Relaxed structures from a DFT study of Cr on C's site in SiC (P63mc)

They can include metastable forms and reference structures, such as a clean host or a free molecule. Learned potentials proposed many of the starting structures, and made any amorphous part.

A periodic cell (C47CrSi48, net moment 2 μB), relaxed in HSE06:
96
Lattice="0 0 10.0772 9.2335 5.3309 0 0 10.6619 0" pbc="T T T"
Si 4.61 2.662 0.003
Si 3.07 5.319 0.008
Si 1.526 7.984 0.002
Si 4.604 7.985 0.006
Si 7.677 7.991 0.002
Si 6.141 10.66 0.009
Si 9.218 10.656 0.006
Cr 0.885 11.17 1.535
C 1.524 2.66 1.904
C 4.621 2.668 1.886
C 3.107 5.293 1.892
C 6.219 5.353 1.87
C 1.575 7.882 1.893
C 4.603 7.999 1.893
C 7.614 8.084 1.892
C 9.229 10.649 1.893
C 3.066 10.652 1.904
C 6.137 10.705 1.893
C 7.744 13.369 1.87
Si 7.952 15.251 2.396
Si 1.544 4.432 2.526
Si 4.671 4.438 2.51
Si 3.106 7.049 2.524
Si 0.002 7.088 2.515
Si 6.14 7.119 2.515
Si 4.609 9.784 2.526
Si 7.658 9.825 2.524
Si 6.178 12.487 2.51
Si 3.089 1.784 2.558
Si 9.093 7.33 2.688
Si 1.661 9.54 2.691
C 3.072 1.774 4.441
C 1.549 4.448 4.421
C 4.633 4.439 4.402
C 7.742 4.469 4.356
C 0.01 7.104 4.412
C 3.092 7.094 4.418
C 6.158 7.117 4.412
C 4.627 9.779 4.421
C 7.69 9.792 4.418
C 6.161 12.454 4.402
C 9.216 7.165 4.522
C 1.58 9.729 4.524
Si 0.013 0.007 5.034
Si 4.626 2.67 5.038
Si 0.003 5.333 5.041
Si 3.096 5.322 5.04
Si 6.183 5.326 4.994
Si 4.621 7.997 5.041
Si 6.158 10.681 5.04
Si 7.705 13.352 4.995
Si 1.544 2.686 5.077
Si 1.557 7.952 5.079
Si 7.666 8.033 5.078
Si 3.099 10.656 5.077
C 4.611 2.662 6.927
C 3.075 5.316 6.929
C 6.143 5.32 6.885
C 9.222 5.324 6.925
C 1.545 7.961 6.941
C 4.609 7.993 6.93
C 7.668 8.018 6.941
C 6.142 10.666 6.93
C 9.227 10.656 6.931
C 7.679 13.321 6.886
C 1.535 2.662 6.957
C 3.074 10.659 6.957
Si 4.613 6.21 7.548
Si 7.656 6.228 7.502
Si 7.685 11.55 7.549
Si 6.154 14.214 7.542
Si 9.223 14.177 7.502
Si 1.526 0.88 7.569
Si 3.079 3.546 7.571
Si 1.536 6.196 7.574
Si 3.071 8.873 7.566
Si 6.135 8.893 7.574
Si 9.22 8.883 7.565
Si 4.611 11.554 7.571
C 6.148 3.549 9.443
C 4.595 6.212 9.446
C 7.61 6.24 9.367
C 7.678 11.534 9.446
C 9.209 14.132 9.368
C 1.516 0.875 9.459
C 3.07 3.543 9.462
C 1.531 6.201 9.464
C 3.065 8.871 9.458
C 6.135 8.887 9.464
C 9.214 8.88 9.458
C 4.604 11.549 9.462
Si 9.084 5.246 9.83
Si 1.517 2.676 10.069
Si 6.131 5.331 10.067
Si 3.076 10.638 10.069
Si 7.682 13.305 10.068

A periodic cell (C47CrSi48, charge -1, net moment 1 μB), relaxed in HSE06 with forces of up to 0.23 eV/Å left:
96
Lattice="0 0 10.0772 9.2335 5.3309 0 0 10.6619 0" pbc="T T T"
Si 1.503 2.662 0.011
Si 4.605 2.664 0.007
Si 3.066 5.319 0.011
Si 1.52 8.005 0.016
Si 4.609 7.986 0.009
Si 7.689 7.979 0.017
Si 6.144 10.663 0.012
Si 9.219 10.658 0.01
Cr 0.904 11.123 1.488
C 1.539 2.665 1.905
C 0.002 5.324 1.896
C 3.111 5.299 1.893
C 6.23 5.356 1.865
C 1.581 7.905 1.908
C 4.61 7.999 1.895
C 7.631 8.081 1.907
C 3.083 10.652 1.906
C 6.146 10.707 1.895
C 4.623 13.329 1.888
C 7.754 13.377 1.867
Si 8.015 15.284 2.354
Si 1.549 4.422 2.522
Si 4.68 4.439 2.502
Si 0.011 7.098 2.514
Si 3.105 7.06 2.524
Si 6.152 7.122 2.51
Si 4.611 9.79 2.522
Si 7.669 9.819 2.525
Si 6.186 12.495 2.504
Si 3.07 1.772 2.557
Si 9.124 7.233 2.646
Si 1.629 9.593 2.714
C 7.755 4.477 4.337
C 4.636 4.439 4.396
C 1.553 4.452 4.42
C 0.015 7.108 4.414
C 3.099 7.093 4.42
C 6.161 7.119 4.409
C 4.636 9.78 4.421
C 7.695 9.799 4.419
C 3.071 12.432 4.442
C 6.166 12.458 4.4
C 9.215 7.173 4.509
C 1.597 9.718 4.551
Si 0.026 0.015 5.02
Si 4.625 2.669 5.032
Si 0.008 5.337 5.04
Si 3.1 5.322 5.037
Si 6.193 5.324 4.979
Si 4.628 7.998 5.04
Si 6.163 10.684 5.038
Si 7.711 13.365 4.985
Si 1.538 2.684 5.069
Si 1.565 7.951 5.086
Si 7.676 8.035 5.066
Si 3.105 10.653 5.083
C 4.611 2.663 6.924
C 3.075 5.317 6.93
C 6.139 5.318 6.87
C 9.222 5.329 6.916
C 1.546 7.959 6.948
C 4.612 7.996 6.931
C 7.667 8.024 6.931
C 6.145 10.67 6.93
C 9.23 10.657 6.932
C 7.681 13.325 6.879
C 1.534 2.661 6.954
C 3.077 10.661 6.962
Si 6.154 3.555 7.538
Si 4.614 6.211 7.546
Si 7.65 6.233 7.484
Si 7.688 11.555 7.549
Si 9.224 14.185 7.502
Si 1.524 0.879 7.58
Si 3.076 3.545 7.574
Si 1.537 6.199 7.582
Si 3.072 8.874 7.569
Si 6.14 8.895 7.577
Si 9.22 8.882 7.567
Si 4.612 11.556 7.575
C 7.582 6.25 9.332
C 6.144 3.55 9.44
C 4.59 6.213 9.443
C 7.68 11.54 9.446
C 9.205 14.151 9.362
C 3.062 3.542 9.463
C 1.529 6.211 9.473
C 3.071 8.868 9.46
C 6.143 8.889 9.469
C 9.214 8.883 9.459
C 1.519 11.534 9.454
C 4.606 11.551 9.464
Si 9.049 5.277 9.843
Si 6.128 5.335 10.063
Si 3.076 10.634 10.075
Si 7.686 13.315 10.067

A periodic cell (C47CrSi48, charge -2), relaxed in HSE06 with forces of up to 0.14 eV/Å left:
96
Lattice="0 0 10.0772 9.2335 5.3309 0 0 10.6619 0" pbc="T T T"
Si 1.48 2.646 0.014
Si 4.593 2.652 0.007
Si 3.062 5.314 0.013
Si 1.505 8.021 0.03
Si 4.602 7.983 0.012
Si 7.699 7.955 0.03
Si 3.033 10.62 0.014
Si 6.133 10.657 0.013
Si 9.215 10.656 0.012
Cr 0.921 11.192 1.519
C 1.532 2.678 1.909
C 4.615 2.665 1.889
C 3.116 5.293 1.895
C 6.238 5.356 1.867
C 1.583 7.873 1.919
C 4.606 7.996 1.899
C 7.612 8.095 1.918
C 3.086 10.651 1.908
C 6.142 10.712 1.895
C 9.229 10.652 1.899
C 7.756 13.386 1.867
Si 8.066 15.317 2.341
Si 1.548 4.417 2.518
Si 4.684 4.436 2.5
Si 0.007 7.095 2.513
Si 3.105 7.051 2.528
Si 6.147 7.121 2.512
Si 4.599 9.795 2.518
Si 7.66 9.823 2.528
Si 6.183 12.5 2.499
Si 3.054 1.763 2.566
Si 9.108 7.251 2.647
Si 1.599 9.592 2.647
C 7.757 4.478 4.335
C 3.067 1.77 4.446
C 4.636 4.437 4.398
C 1.551 4.458 4.42
C 0.009 7.106 4.414
C 3.1 7.09 4.424
C 6.159 7.116 4.414
C 4.637 9.776 4.42
C 7.691 9.8 4.424
C 6.161 12.458 4.397
C 9.207 7.185 4.515
C 1.594 9.711 4.515
Si 0.033 0.018 5.004
Si 4.62 2.667 5.034
Si 0.005 5.338 5.043
Si 3.099 5.322 5.04
Si 6.197 5.322 4.98
Si 4.626 7.997 5.043
Si 6.159 10.684 5.04
Si 7.707 13.367 4.981
Si 1.532 2.688 5.067
Si 1.562 7.957 5.076
Si 7.672 8.035 5.076
Si 3.095 10.644 5.067
C 1.53 2.662 6.949
C 4.606 2.658 6.926
C 3.073 5.314 6.934
C 6.141 5.315 6.874
C 9.224 5.325 6.903
C 1.541 7.956 6.942
C 4.608 7.993 6.934
C 7.661 8.017 6.942
C 3.072 10.655 6.949
C 6.139 10.666 6.933
C 9.226 10.655 6.934
C 7.674 13.322 6.874
Si 6.15 3.55 7.541
Si 7.661 6.22 7.501
Si 9.218 14.185 7.501
Si 3.069 3.54 7.58
Si 1.534 6.199 7.587
Si 4.614 6.207 7.551
Si 3.063 8.873 7.572
Si 6.136 8.889 7.587
Si 9.216 8.877 7.572
Si 1.521 11.539 7.58
Si 4.601 11.549 7.58
Si 7.683 11.553 7.551
C 7.608 6.221 9.347
C 9.192 14.139 9.347
C 1.523 0.878 9.432
C 6.136 3.543 9.442
C 4.593 6.207 9.447
C 7.673 11.535 9.447
C 3.054 3.536 9.467
C 1.526 6.212 9.477
C 3.062 8.86 9.461
C 6.142 8.877 9.476
C 9.204 8.883 9.461
C 4.59 11.538 9.467
Si 9.102 5.254 9.919
Si 6.139 5.33 10.065
Si 7.685 13.313 10.065

A periodic cell (C47CrSi48, charge +2, net moment 4 μB), relaxed in HSE06 with forces of up to 0.12 eV/Å left:
96
Lattice="0 0 10.0772 9.2335 5.3309 0 0 10.6619 0" pbc="T T T"
Si 1.569 2.668 0.003
Si 0.026 5.323 0.007
Si 3.096 5.319 0.005
Si 4.634 7.98 -0.001
Si 6.17 10.641 0.006
Si 4.631 13.299 0.007
Si 7.701 13.292 0.005
Cr 8.151 5.947 1.444
C 1.633 2.727 1.893
C 0.023 5.303 1.894
C 6.173 5.303 1.896
C 3.108 5.358 1.89
C 1.51 8.014 1.881
C 4.618 7.988 1.886
C 7.722 7.981 1.896
C 6.142 10.606 1.892
C 3.043 10.664 1.882
C 7.68 13.204 1.894
C 4.645 13.31 1.894
Si 4.623 4.423 2.534
Si 1.588 4.48 2.532
Si 0.008 7.063 2.53
Si 3.079 7.122 2.525
Si 1.491 9.793 2.512
Si 4.6 9.752 2.525
Si 7.706 9.765 2.534
Si 3.113 12.44 2.531
Si 6.141 12.366 2.533
Si 6.122 7.116 2.577
Si 0.165 1.979 2.669
Si 7.601 14.853 2.668
C 1.557 4.439 4.42
C 4.623 4.428 4.42
C 0.008 7.086 4.419
C 3.088 7.102 4.411
C 6.171 7.09 4.442
C 1.525 9.774 4.397
C 4.62 9.755 4.411
C 7.703 9.761 4.42
C 3.094 12.43 4.419
C 6.161 12.412 4.421
C 0.036 1.797 4.495
C 7.687 15.05 4.495
Si 0.015 5.314 5.048
Si 3.091 5.327 5.045
Si 1.546 7.98 5.023
Si 4.62 7.987 5.048
Si 6.159 10.641 5.046
Si 0.006 10.65 5.044
Si 3.09 10.652 5.023
Si 4.633 13.311 5.048
Si 1.588 2.681 5.076
Si 6.149 5.308 5.062
Si 7.703 8.001 5.062
Si 7.699 13.266 5.076
C 1.574 2.67 6.943
C 0.018 5.312 6.933
C 3.099 5.319 6.931
C 6.165 5.311 6.944
C 1.565 7.975 6.908
C 4.632 7.981 6.93
C 7.711 7.986 6.944
C 0.022 10.642 6.946
C 3.104 10.639 6.907
C 6.171 10.638 6.931
C 4.636 13.31 6.933
C 7.702 13.284 6.944
Si 7.696 6.212 7.521
Si 0.019 8.821 7.503
Si 1.599 11.556 7.502
Si 0.028 3.545 7.558
Si 3.113 3.55 7.572
Si 1.56 6.199 7.555
Si 4.627 6.21 7.559
Si 3.096 8.868 7.551
Si 6.164 8.871 7.56
Si 4.64 11.532 7.556
Si 7.71 11.512 7.572
Si 6.172 14.186 7.559
C 7.711 6.203 9.436
C 0.028 8.807 9.409
C 1.619 11.558 9.407
C 0.036 3.547 9.454
C 3.108 3.544 9.464
C 1.564 6.201 9.453
C 4.633 6.208 9.453
C 3.098 8.868 9.45
C 6.169 8.867 9.453
C 4.642 11.529 9.454
C 7.714 11.522 9.465
C 6.174 14.18 9.454
Si 0.111 10.594 9.644
Si 6.123 5.272 10.042
Si 7.724 8.042 10.041
Si 1.573 7.965 10.071
Si 3.117 10.638 10.072

A periodic cell (C47CrSi48, charge +3, net moment 5 μB), relaxed in HSE06 with forces of up to 0.20 eV/Å left:
96
Lattice="0 0 10.0772 9.2335 5.3309 0 0 10.6619 0" pbc="T T T"
Si 3.071 5.344 -0.001
Si 4.621 7.978 0.003
Si 6.163 10.652 0.002
Si 9.22 10.672 0
Cr 1.252 11.335 1.304
C 1.539 2.646 1.891
C 4.632 2.674 1.885
C 3.082 5.316 1.887
C 6.181 5.344 1.87
C 1.537 7.958 1.894
C 4.604 7.993 1.894
C 7.659 8.008 1.886
C 9.226 10.648 1.891
C 3.075 10.662 1.909
C 6.14 10.668 1.89
C 7.72 13.338 1.873
Si 4.627 4.442 2.527
Si 1.54 4.466 2.538
Si 3.091 7.077 2.536
Si 6.135 7.113 2.534
Si 7.675 9.8 2.534
Si 6.16 12.444 2.529
Si 9.232 12.418 2.536
Si 7.636 15.067 2.533
Si 4.636 9.754 2.555
Si 3.152 12.477 2.594
Si 9.141 7.319 2.694
Si 1.659 9.594 2.715
C 1.538 4.437 4.417
C 4.617 4.437 4.408
C 0.001 7.1 4.419
C 3.078 7.099 4.42
C 6.149 7.109 4.417
C 4.615 9.772 4.432
C 7.688 9.775 4.417
C 3.079 12.435 4.447
C 6.154 12.439 4.411
C 7.705 15.109 4.387
C 9.218 7.127 4.489
C 1.555 9.743 4.513
Si 3.081 5.325 5.045
Si 6.143 5.335 5.028
Si 6.156 10.666 5.049
Si 9.228 10.657 5.048
Si 7.695 13.313 5.031
Si 1.551 2.682 5.072
Si 1.542 7.948 5.084
Si 4.611 7.99 5.052
Si 7.655 8.019 5.074
Si 3.099 10.659 5.085
Si 4.63 13.333 5.054
Si 9.227 15.985 5.05
C 1.531 2.667 6.948
C 4.612 2.663 6.932
C 3.068 5.324 6.929
C 6.135 5.319 6.903
C 9.21 5.322 6.926
C 1.538 7.973 6.947
C 4.61 7.991 6.933
C 7.674 8.009 6.936
C 6.146 10.66 6.932
C 9.225 10.66 6.93
C 7.678 13.319 6.908
C 3.072 10.66 6.963
Si 1.521 0.887 7.523
Si 6.15 3.551 7.547
Si 7.647 6.229 7.502
Si 9.216 8.893 7.549
Si 9.219 14.179 7.511
Si 3.083 3.557 7.553
Si 1.532 6.202 7.57
Si 4.604 6.213 7.551
Si 3.075 8.866 7.555
Si 6.137 8.889 7.567
Si 7.685 11.544 7.553
Si 4.622 11.556 7.556
C 1.516 0.889 9.433
C 6.149 3.55 9.446
C 7.611 6.237 9.387
C 9.215 8.895 9.446
C 9.208 14.158 9.403
C 3.09 3.566 9.451
C 1.529 6.217 9.466
C 4.6 6.215 9.45
C 3.08 8.86 9.45
C 6.146 8.883 9.463
C 7.683 11.542 9.452
C 4.633 11.559 9.454
Si 9.077 5.264 9.799
Si 1.537 2.765 10.014
Si 3.173 10.604 10.018
Si 4.618 2.67 10.073
Si 6.119 5.322 10.053
Si 1.531 7.992 10.071
Si 7.683 7.996 10.062
Si 7.67 13.306 10.057

A periodic cell (C47CrSi48, charge +3, net moment 5 μB), relaxed in HSE06 with forces of up to 0.16 eV/Å left:
96
Lattice="0 0 10.0772 9.2335 5.3309 0 0 10.6619 0" pbc="T T T"
Si 4.612 2.662 0
Si 3.075 5.332 0
Si 4.619 7.979 0.004
Si 6.154 10.658 0.001
Si 9.22 10.672 0.004
Cr 1.057 0.611 1.398
C 1.519 2.66 1.901
C 4.619 2.667 1.888
C 3.092 5.307 1.887
C 6.191 5.344 1.88
C 1.546 7.921 1.89
C 4.605 7.992 1.894
C 7.633 8.04 1.889
C 3.063 10.647 1.901
C 6.139 10.685 1.887
C 9.224 10.653 1.894
C 7.723 13.351 1.88
Si 4.638 4.434 2.528
Si 1.542 4.471 2.536
Si 7.71 4.45 2.525
Si 3.106 7.055 2.534
Si 6.131 7.112 2.535
Si 4.642 9.761 2.536
Si 7.663 9.823 2.534
Si 9.225 12.415 2.536
Si 6.158 12.46 2.528
Si 3.12 1.801 2.584
Si 9.114 7.411 2.717
Si 1.739 9.519 2.717
C 3.073 1.774 4.446
C 1.539 4.444 4.419
C 4.619 4.438 4.411
C 7.709 4.45 4.4
C 3.08 7.098 4.419
C 6.149 7.11 4.42
C 4.618 9.772 4.419
C 7.687 9.78 4.419
C 6.153 12.442 4.411
C 9.232 12.432 4.42
C 9.215 7.138 4.503
C 1.555 9.742 4.503
Si 3.084 5.325 5.048
Si 6.147 5.333 5.027
Si 6.154 10.669 5.048
Si 7.692 13.318 5.028
Si 1.555 2.689 5.074
Si 4.628 2.671 5.052
Si 9.226 5.326 5.05
Si 1.541 7.94 5.081
Si 4.612 7.993 5.05
Si 7.647 8.026 5.081
Si 3.107 10.662 5.074
Si 9.228 10.658 5.05
C 1.536 2.673 6.947
C 4.614 2.663 6.932
C 3.073 5.323 6.932
C 6.138 5.32 6.908
C 1.545 7.968 6.942
C 4.611 7.991 6.932
C 7.673 8.015 6.942
C 3.083 10.654 6.947
C 6.146 10.661 6.932
C 9.226 10.659 6.933
C 7.677 13.316 6.908
C 9.222 5.324 6.951
Si 1.558 0.899 7.511
Si 7.638 6.242 7.495
Si 9.225 14.154 7.495
Si 6.149 3.549 7.552
Si 3.087 3.557 7.56
Si 1.536 6.195 7.572
Si 4.606 6.214 7.556
Si 3.079 8.867 7.557
Si 6.133 8.893 7.571
Si 9.22 8.893 7.557
Si 7.685 11.542 7.556
Si 4.624 11.555 7.56
C 1.539 0.888 9.429
C 7.628 6.24 9.403
C 9.218 14.147 9.403
C 6.149 3.549 9.451
C 3.08 3.554 9.457
C 1.533 6.209 9.465
C 4.608 6.212 9.454
C 3.077 8.862 9.452
C 6.144 8.884 9.464
C 9.214 8.895 9.452
C 7.684 11.546 9.454
C 4.618 11.551 9.457
Si 9.133 5.273 9.563
Si 1.524 2.735 10.028
Si 3.13 10.614 10.029
Si 6.128 5.317 10.069
Si 1.545 7.979 10.069
Si 7.683 8.01 10.069
Si 7.669 13.309 10.069

A periodic cell (C47CrSi48, charge +4), relaxed in DD-RSH-CAM:
96
Lattice="0 0 10.0772 9.2335 5.3309 0 0 10.6619 0" pbc="T T T"
Cr 7.894 6.097 1.326
C 1.593 2.672 1.886
C 0.029 5.306 1.888
C 3.117 5.324 1.885
C 6.2 5.332 1.878
C 7.708 7.948 1.875
C 1.528 7.983 1.874
C 4.599 7.999 1.881
C 6.176 10.616 1.886
C 3.08 10.662 1.877
C 4.649 13.304 1.887
C 7.71 13.266 1.887
Si 1.577 4.448 2.537
Si 0.014 7.068 2.54
Si 3.089 7.082 2.537
Si 4.64 9.764 2.537
Si 3.111 12.433 2.541
Si 6.164 12.391 2.538
Si 0.129 1.893 2.645
Si 4.615 4.392 2.55
Si 6.055 7.157 2.61
Si 1.719 9.661 2.588
Si 7.731 9.791 2.551
Si 7.655 14.924 2.642
C 1.561 4.427 4.418
C 4.641 4.427 4.423
C 0.014 7.084 4.419
C 3.092 7.091 4.415
C 6.161 7.096 4.449
C 7.713 9.747 4.424
C 1.552 9.758 4.411
C 4.631 9.757 4.416
C 3.099 12.426 4.42
C 6.173 12.414 4.419
C 0.032 1.77 4.464
C 7.708 15.069 4.462
Si 0.026 5.31 5.05
Si 3.094 5.316 5.047
Si 1.551 7.956 5.047
Si 0.023 10.641 5.045
Si 6.17 10.643 5.048
Si 3.112 10.66 5.047
Si 4.642 13.304 5.05
Si 1.589 2.669 5.07
Si 6.162 5.313 5.066
Si 4.61 7.993 5.061
Si 7.707 7.989 5.066
Si 7.71 13.272 5.069
C 1.566 2.656 6.941
C 0.019 5.314 6.929
C 3.098 5.312 6.927
C 1.562 7.975 6.922
C 4.628 7.983 6.933
C 0.032 10.636 6.93
C 3.101 10.642 6.923
C 6.176 10.643 6.927
C 4.634 13.308 6.928
C 7.711 13.298 6.939
C 6.177 5.313 6.956
C 7.714 7.976 6.957
Si 0.033 3.55 7.546
Si 4.618 6.211 7.541
Si 7.73 6.193 7.514
Si 0.024 8.841 7.525
Si 6.158 8.878 7.542
Si 1.583 11.542 7.526
Si 6.17 14.179 7.545
Si 3.106 3.541 7.562
Si 1.56 6.198 7.553
Si 3.092 8.87 7.551
Si 4.641 11.533 7.553
Si 7.714 11.522 7.562
C 0.031 3.559 9.446
C 4.596 6.22 9.441
C 0.025 8.831 9.431
C 3.089 8.872 9.45
C 6.139 8.894 9.44
C 1.593 11.546 9.433
C 6.162 14.178 9.445
C 3.094 3.539 9.459
C 1.556 6.202 9.451
C 7.702 6.209 9.486
C 4.635 11.534 9.452
C 7.71 11.536 9.459
Si 0.13 10.578 9.894
Si 6.045 5.262 9.974
Si 7.693 8.117 9.975
Si 1.561 2.659 10.07
Si 0.02 5.338 10.075
Si 3.073 5.308 10.073
Si 1.571 7.964 10.057
Si 4.615 7.991 10.066
Si 3.116 10.639 10.058
Si 6.168 10.666 10.074
Si 4.615 13.297 10.074
Si 7.705 13.301 10.07

A periodic cell (C47CrSi48, charge +4, net moment 4 μB), relaxed in DD-RSH-CAM with forces of up to 0.12 eV/Å left:
96
Lattice="0 0 10.0772 9.2335 5.3309 0 0 10.6619 0" pbc="T T T"
Si 1.541 2.683 0.005
Si 0.015 5.337 0.011
Si 3.082 5.327 0.01
Si 1.561 7.993 0.01
Si 4.626 7.984 0.015
Si 3.089 10.635 0.013
Si 6.159 10.65 0.01
Si 4.614 13.303 0.012
Si 7.676 13.309 0
Cr 8.682 5.629 1.093
C 1.578 2.666 1.907
C 0.023 5.311 1.898
C 3.108 5.337 1.894
C 6.25 5.319 1.884
C 7.747 7.903 1.883
C 1.523 8.002 1.898
C 4.637 7.977 1.9
C 6.166 10.613 1.893
C 3.06 10.658 1.902
C 4.636 13.304 1.9
C 7.708 13.281 1.903
Si 4.62 4.407 2.536
Si 1.575 4.47 2.54
Si 0.016 7.075 2.545
Si 3.098 7.106 2.538
Si 4.625 9.744 2.536
Si 7.72 9.775 2.538
Si 3.105 12.426 2.549
Si 6.144 12.383 2.541
Si 6.162 7.096 2.558
Si 1.57 9.746 2.589
Si 0.083 2.006 2.73
Si 7.519 14.901 2.731
C 1.555 4.438 4.422
C 4.628 4.427 4.418
C 0.009 7.088 4.43
C 3.09 7.099 4.421
C 6.168 7.093 4.436
C 4.623 9.756 4.419
C 7.706 9.758 4.419
C 3.091 12.428 4.433
C 6.159 12.415 4.424
C 0.019 1.78 4.529
C 1.539 9.765 4.462
C 7.691 15.072 4.526
Si 3.091 5.327 5.049
Si 1.554 7.962 5.042
Si 6.158 10.64 5.049
Si 3.109 10.654 5.043
Si 1.595 2.69 5.074
Si 0.015 5.313 5.055
Si 6.126 5.33 5.069
Si 4.618 7.989 5.054
Si 7.676 8.011 5.071
Si 0.019 10.642 5.074
Si 4.631 13.312 5.056
Si 7.697 13.254 5.073
C 1.569 2.698 6.938
C 0.012 5.317 6.94
C 3.093 5.322 6.936
C 6.131 5.311 6.939
C 1.57 7.96 6.923
C 4.622 7.987 6.94
C 7.695 8.015 6.941
C 3.121 10.644 6.924
C 6.167 10.644 6.936
C 4.627 13.314 6.94
C 7.674 13.275 6.936
C 0.015 10.647 7.048
Si 7.586 6.274 7.492
Si 0.003 8.703 7.494
Si 1.693 11.627 7.493
Si 0.016 3.56 7.569
Si 3.115 3.567 7.582
Si 1.558 6.187 7.572
Si 4.601 6.222 7.575
Si 3.094 8.87 7.572
Si 6.142 8.887 7.574
Si 4.651 11.541 7.574
Si 7.699 11.503 7.581
Si 6.152 14.189 7.568
Si 0.072 10.624 8.968
C 7.696 6.214 9.406
C 1.563 11.563 9.436
C 9.23 14.192 9.435
C 3.087 3.547 9.475
C 0.015 3.557 9.46
C 1.549 6.222 9.466
C 4.625 6.212 9.468
C 3.087 8.875 9.465
C 6.162 8.873 9.467
C 4.618 11.533 9.469
C 7.702 11.54 9.474
C 6.155 14.192 9.457
Si 6.124 5.286 10.043
Si 7.712 8.035 10.045

A periodic cell (C47CrSi48, charge +3, net moment 1 μB), relaxed in DD-RSH-CAM:
96
Lattice="0 0 10.0772 9.2335 5.3309 0 0 10.6619 0" pbc="T T T"
Si 4.625 7.981 0
Si 6.166 10.653 0
Si 9.223 10.676 -0.001
Cr 1.265 11.378 1.325
C 1.556 2.652 1.88
C 4.645 2.681 1.883
C 3.078 5.312 1.887
C 6.178 5.352 1.869
C 1.544 7.946 1.889
C 4.601 7.993 1.89
C 7.654 8.024 1.887
C 9.223 10.649 1.889
C 3.078 10.68 1.885
C 6.139 10.672 1.888
C 7.724 13.336 1.871
Si 4.623 4.446 2.528
Si 7.606 4.392 2.55
Si 1.529 4.461 2.545
Si 0.002 7.084 2.533
Si 3.089 7.075 2.533
Si 6.137 7.121 2.532
Si 4.631 9.755 2.548
Si 7.673 9.798 2.532
Si 6.162 12.442 2.529
Si 3.165 1.831 2.59
Si 9.126 7.247 2.651
Si 1.61 9.604 2.663
C 3.082 1.779 4.442
C 1.537 4.441 4.421
C 4.619 4.44 4.409
C 7.706 4.448 4.397
C 0.002 7.102 4.417
C 3.079 7.099 4.417
C 6.152 7.112 4.415
C 4.615 9.772 4.425
C 7.688 9.778 4.416
C 6.155 12.441 4.41
C 9.218 7.127 4.473
C 1.549 9.747 4.482
Si -0.001 -0.001 5.045
Si 3.082 5.327 5.044
Si 6.143 5.341 5.032
Si 4.612 7.991 5.047
Si 6.156 10.666 5.046
Si 9.227 10.659 5.046
Si 7.698 13.311 5.033
Si 1.546 2.681 5.062
Si 4.632 2.674 5.054
Si 1.544 7.955 5.071
Si 7.664 8.02 5.067
Si 3.096 10.66 5.065
C 1.534 2.667 6.946
C 4.618 2.666 6.93
C 3.074 5.327 6.926
C 6.144 5.324 6.909
C 9.219 5.323 6.929
C 1.54 7.978 6.939
C 4.614 7.992 6.928
C 7.68 8.006 6.936
C 6.15 10.661 6.927
C 9.228 10.662 6.928
C 7.684 13.321 6.91
C 3.076 10.659 6.95
Si 1.531 0.887 7.518
Si 3.088 3.56 7.546
Si 6.155 3.553 7.546
Si 7.66 6.229 7.51
Si 3.079 8.867 7.548
Si 9.22 8.894 7.547
Si 4.627 11.556 7.547
Si 9.225 14.183 7.513
Si 1.536 6.205 7.564
Si 4.609 6.216 7.551
Si 6.142 8.889 7.563
Si 7.688 11.545 7.552
C 3.098 3.57 9.442
C 6.154 3.553 9.445
C 7.63 6.233 9.405
C 3.083 8.862 9.445
C 9.217 8.9 9.444
C 4.641 11.561 9.443
C 9.213 14.159 9.41
C 1.536 0.889 9.457
C 1.535 6.217 9.46
C 4.606 6.217 9.45
C 6.151 8.884 9.459
C 7.687 11.543 9.451
Si 9.086 5.253 9.836
Si 1.544 2.786 10.016
Si 3.184 10.605 10.012
Si 4.624 2.671 10.069
Si 3.075 5.345 10.076
Si 6.123 5.324 10.054
Si 1.538 7.987 10.071
Si 7.685 8.001 10.069
Si 7.672 13.305 10.055
